DFT results

A defect pair of a substitutional zinc atom and a substitutional germanium atom in diamond cubic Si in Fd-3m, cubic (charge +1, spin 3/2, about C3v symmetry, nucleus: Si with 4 Si at 2.36 Å, 5.92 Å from the atom with the most spin, mean of 3 alike) was studied in r2SCAN on HSE06 geometries (remark: the ground state is unsure; probably depends on the cell's size; sensitive to the k-mesh; the isotropic part lacks core polarization), where its isotropic hyperfine constant a(²⁹Si) equals -4.05 MHz and its silicon-29 dipolar hyperfine coupling constant (A∥ − A_iso)/2 equals -1.48 MHz. An iron dopant on a silicon site in 4H-SiC (4H polytype, charge +1, spin 3/2, on the hexagonal site of Si, about C3v symmetry, nucleus: Fe with 4 C at 1.94 to 1.95 Å, part of the defect and with the most spin) was studied in HSE06 (remark: transition-metal guests' couplings missed their lab check; the ground state is unsure; the orbital term is left out, and may be large), where its isotropic component of the ⁵⁷Fe A tensor equals -8.64 MHz and its axial component T of the ⁵⁷Fe hyperfine tensor (A∥ = a_iso + 2T) equals 3.23 MHz. Within LDA, Al-Nb co-doped m-HfO2 (P21/c), 6.25 cat% Al and 6.25 cat% Nb (ε_xx = ε_yy = -2% referred to the polar phase's (001) plane, this phase's own lowest-energy orientation, one SQS realization, Hf28Al2Nb2O64) (remark: not checked against measurements) is found to have a tr(ε^S)/3 (static, relative) of 17.7, an out-of-plane static dielectric constant (constant strain, long axis parallel to the film normal, twofold axis perpendicular to it) of 15.0, a ⟨ε_∞⟩ of 5.09, a smallest principal component of the clamped static dielectric tensor of 14.7, a middle eigenvalue of the static dielectric tensor at fixed strain of 18.9 and a largest eigenvalue of the static dielectric tensor at fixed strain of 19.5. Within r2SCAN, an In atom (bonded to 5 O; 3.95 Å from the defect) at interstitial H (charge +1; as a hydroxyl; nearest metals Zn at 2.5 Å, Ga at 2.7 Å, In at 2.8 Å, Zn at 2.9 Å and Zn at 3.0 Å) in low-density non-crystalline InGaZnO4 (mass density 5.53 g/cm³) (remark: not checked against measurements; a learned potential made the glass; without the cell's charged background, about 0.2 eV higher per unit of positive charge; with the core hole its sign may differ) is found to have an In 1s BE shift (initial state only) vs. mean In BE of the defect-free film of 0.00 eV and an initial-state chemical shift of the In 1s XPS binding energy from the same atom's defect-free value of 0.09 eV. Within PBEsol on r2SCAN+rVV10 geometries, rutile-phase TiO2 with 1 substitutional Te on the Ti sublattice per 8-formula-unit supercell (stress-free, space group Cm, the ideal rutile cell's axes a ≤ b) (remark: this method missed its lab check) is found to have a clamped-ion permittivity ε_∞,a of 7.77, an ε_∞ (E ∥ b) of 7.77 and an electronic (ion-clamped) permittivity along c of 10.16. Within optB88-vdW//rev-vdW-DF2, the surface reaction CHC_ads → C2_ads + H_ads on single-crystal W(110) (remark: the same calculation in rev-vdW-DF2 missed its lab check) is found to have a reaction barrier measured from the adsorbed reactant of 1.04 eV. the gas-phase reaction MoO2Cl2 + SiH4 → MoO2HCl + SiH3Cl was studied in r2SCAN-D4//PBE0-D3(BJ) (remark: not checked against measurements), where its apparent enthalpy barrier of the single step at 298 K, relative to infinitely separated reactants equals 104.2 kJ/mol. Within r2SCAN+rVV10 on rev-vdW-DF2 geometries, an ordered monolayer of the sulfonic acid C8H18O3S (R-SO3H → RSO3* + ½ H2, R = octyl) on bare (0001)-oriented cobalt surface (1-molecule cell, 3.81 molecules/nm²) (remark: this kind of calculation missed its lab check; such changes were mostly too negative) is found to have a work function change upon coating of -0.59 eV. Within LAK on r2SCAN geometries, an O atom (bonded to 2 In and 1 Ga at 1.84 to 2.15 Å) in amorphous In-Ga-Zn-O (In:Ga:Zn = 2:1:1) (melt-quench model no. 6, without defects) (remark: such values missed their lab check; a learned potential made the glass) is found to have a ¹⁷O C_Q of 3.65 MHz. Within harmonic transition-state theory on r2SCAN+rVV10//rev-vdW-DF2, the surface reaction AlHF2_ads → AlHF_ads + F_ads on single-crystal Ir(111) (remark: the same calculation in rev-vdW-DF2 missed its lab check on barriers; a bond is so stretched that an adsorbate may be little more than its pieces; the barrier may be too low, as DFT didn't follow the whole path; the barrier may be far too high, as the path may not begin at the reactant's lowest pose) is found to have a log10 k_fwd (s⁻¹) at 200 °C of -15.8, a log10 k_fwd (s⁻¹) at 300 °C of -10.8, a log10 k_fwd (s⁻¹) at 400 °C of -7.4 and a log10 of the reverse rate constant in s⁻¹ at 300 °C, per site at unit coverages of -0.8. an m-Hf0.5Zr0.5O2 (100) slab in vacuum (P21/c, 4 cation layers) (layered order with Hf and Zr each on every other plane, no surface passivation) was studied in r2SCAN on r2SCAN+rVV10 geometries (remark: not checked against measurements), where its specific surface energy (mean of both faces) equals 1.83 J/m^2, its E − E(bulk monoclinic P21/c) equals 783.2 meV per cation and its magnitude of the vacuum-level step across the film equals 0.00 eV. Within r2SCAN, a Zn atom (neighbours O at 1.91, 2.05, 2.05 and 2.07 Å; nearest metal Ga at 2.68 Å; 2.16 Å from the defect) at an O vacancy (charge +2; the missing O was bonded to 4 Zn; nearest metals Zn at 2.0 Å, Zn at 2.1 Å, Zn at 2.2 Å, Zn at 2.8 Å and Zn at 3.3 Å) in amorphous In-Ga-Zn oxide (In:Ga:Zn = 1:1:4) (remark: not checked against measurements; a learned potential made the glass; without the cell's charged background, about 0.2 eV higher per unit of positive charge; with the core hole its sign may differ) is found to have a Zn 1s BE shift (initial state only) vs. mean Zn BE of the defect-free film of 0.46 eV and an initial-state chemical shift of the Zn 1s XPS binding energy from the same atom's defect-free value of 0.64 eV.